At the HSE06 with spin-orbit coupling level, Sc$_4$SiTe$_3$ (P2/c) shows a momentum-space separation Δk of the Weyl nodes nearest the Fermi energy from HSE06 of 0.00 Å⁻¹ and a log10 conduction-band electron density (cm⁻³, HSE06, T = 300 K) of 21.29.

According to r2SCAN, the (20$\bar{1}$) surface plane of Au$_{11}$Mn$_3$ (C2/m) has an E$_{surf}$ of 1.20 J/m².

According to r2SCAN, chalcopyrite SnBeAs$_2$ has a r2SCAN electron-phonon coupling constant λ at a doping of 0.1 holes per atom of 0.40, a logarithmic average phonon frequency ω$_{log}$ at 0.1 holes per atom in r2SCAN of 22.5 meV, a r2SCAN-based critical temperature for superconductivity in anisotropic theory under p-type doping of 0.1 holes per atom of 0.8 K and a r2SCAN T$_c$ for p-type doping of 0.1 holes per atom of 0.8 K.

At the Boltzmann equation in PET-MAD, on a structure that the potential relaxed and DFT didn't level, AgGaSe$_2$ (silver selenogallate) (I$\bar{4}$2d) (temperature: 300, grain: 20) shows a direction-averaged κ$_L$ for 20 nm grains at 300 K from the phonon BTE with an MLIP of 0.561 W m-1 K-1.

At the r²SCAN+rVV10 level, the (10$\bar{1}$7) surface plane of Zr$_2$Mg (R$\bar{3}$m) shows an E$_{vac}$ − E$_F$ of 3.75 eV.

According to r2SCAN, Rh$_3$LaSb$_2$ (Pnma) has a formation energy from the elements of -0.73 eV atom⁻¹.

At the PBEsol, for the best-conducting or the mean polarisation level, AlB2-type magnesium diboride (wavelength: 633, thickness: 10) (remark: above a zero of ε1 at 3.24 eV that is too damped to count) shows a ħω_p of the lowest plasmon (most conductive polarisation or polarisation average) of 19.31 eV.

At the r2SCAN level, CdRhBa (Pnma) shows a compression modulus of 52 GPa.

At the DD-r²SCANH with spin-orbit coupling level, CaZrV2O8 (I-4m2) shows a computed E$_g$ of 4.84 eV.

At the r2SCAN level, PdMgCa (Pnma) shows a width of the photon-energy range with indefinite permittivity of 0.00 eV, a CIELAB chroma C*$_{ab}$ of 11, a L* of 86.8, an a* of -1, a CIELAB b* of 11 and a smallest principal value of ħω_p of 4.21 eV.

At the r²SCAN+rVV10 level, TlSc$_2$P (R$\bar{3}$m) shows a magnetization M of 0.00 μB per atom.

At the HSE06 level, In$_2$MgGeN$_4$ (Pmn2$_1$) shows a computed direct band gap of 2.22 eV.

At the r2SCAN level, the (20$\bar{2}$1) surface plane of PbPdCa (P$\bar{6}$2m) shows an E$_{surf}$ of 0.79 J/m².

At the r²SCAN+rVV10 level, HfSrN$_2$ (P4/nmm) shows a computed E$_g$ of 1.93 eV.

According to Meep, on r²SCAN with the gap of HSE06, rhombohedral barium metatitanate has a metalens zone efficiency at 532 nm of 44.5 %.

At the r2SCAN level, the (111) surface plane of Ga$_5$Zr$_3$ (Cmcm) shows an E$_{vac}$ − E$_F$ of 4.43 eV.

According to r2SCAN, the (01-12) surface of LiSnI3 (R-3) (remark: perhaps lowered by a distortion) has an E$_{surf}$ of 0.08 J/m².

At the r²SCAN+U level, the (010) surface plane of CrNbP$_4$O$_{14}$ (P1) (remark: may be polar) shows an E$_{surf}$ of 1.01 J/m².

According to r2SCAN, the (211) surface plane of cubic strontium titanium trioxide (Pm$\bar{3}$m) has an E$_{surf}$ of 1.24 J/m².

According to r2SCAN, Hg(OH)F (mercury hydroxyfluoride) (P2$_1$2$_1$2$_1$) has an a-axis lattice thermal conductivity at 300 K (r2SCAN, phonon BTE) of 1.69 W m-1 K-1, a κ$_L$ along b at 300 K (r2SCAN, phonon BTE) of 0.99 W m-1 K-1, a c-axis lattice thermal conductivity at 300 K from the Boltzmann transport equation with r2SCAN of 4.04 W m-1 K-1, a phonon mean free path at which the normalized cumulative κ$_L$ reaches 0.5 (BTE with r2SCAN, T = 300 K) of 10.6 nm, a direction-averaged phonon thermal conductivity of the isotopically pure crystal at 300 K from the Boltzmann transport equation with r2SCAN of 2.25 W m-1 K-1 and a proportion of heat-carrying phonon scattering due to four-phonon interactions in an r2SCAN BTE calculation at 300 K of 16.3 %.

At the r2SCAN level, CuNb$_4$Si (P4/mcc) shows a theoretical density of 7.93 g/cc, a formation energy ΔE$_{cp}$ relative to the most competing phases of 52 meV per atom, a cohesive energy of 6.00 eV atom⁻¹ and a density of states at the Fermi level of 0.85 per eV per atom.

At the the Wannier-Mott model (on r²SCAN's masses and permittivity) level, BeHg$_2$Te$_3$ (Cmc2$_1$) (remark: by the Wannier-Mott model) shows a computed binding energy of the exciton associated with the optical gap of 0.01 eV.

According to LDA, HfSBr (R3m) has a formation energy from the elements of -1.41 eV atom⁻¹.

According to r2SCAN, Sn$_3$Hf$_5$O (P6$_3$/mcm) has a V/N of 19.0 Å3/atom.

At the G₀W₀@r²SCAN level, InAl3N4 (Cm) shows a fast impact-ionisation onset E$_{onset}$ (electrons, G0W0) of 10.4 eV, a one-shot GW band gap adopted for the impact-ionization rate calculation of 4.01 eV, an onset energy of fast impact ionization for holes (G0W0) of 11.8 eV and a one-shot GW lifetime of electrons 15 eV above the bottom of the conduction band of 1.44 fs.

According to r²SCAN+rVV10, Ga$_2$SiTe (I$\bar{4}$2d) has a largest principal value of the r2SCAN BTE lattice thermal conductivity tensor at 300 K of 12.77 W m-1 K-1.

At the r2SCAN level, CaCu2 (Fd-3m) shows a formation energy from the elements of -0.06 eV atom⁻¹.

At the r²SCAN, from the optical spectrum level, NiMoB$_2$ (Pnma) shows a Drude plasma frequency of 2.77 eV.

At the phonons alone in r²SCAN, at 300 K level, AlLa$_3$O (Pm$\bar{3}$m) shows an electron mean free path λ at 300 K (r2SCAN, with any SOC correction) of 7.9 nm and an electron-phonon resistivity ρ$_e$-ph at T = 300 K of 24.58 μΩ-cm.

At the r²SCAN, intrinsic part, bands filled at 300 K level, rock-salt yttrium monotelluride shows a collinear spin Hall conductivity from r2SCAN with spins parallel to the spin current of 0 ħ/e S/cm and a spin-Hall conductivity (SHC) at the r²SCAN level of -97 ħ/e S/cm.

According to r2SCAN, the (100) surface plane of ferroelectric perovskite cadmium metatitanate (Pna2$_1$) has an E$_{surf}$ of 1.03 J/m².

According to r²SCAN+U, Fe$_3$Ba$_2$F$_{10}$ (P2$_1$/c) has a theoretical density of 4.92 g/cc and a formation energy ΔE$_{cp}$ relative to the most competing phases of 0 meV per atom.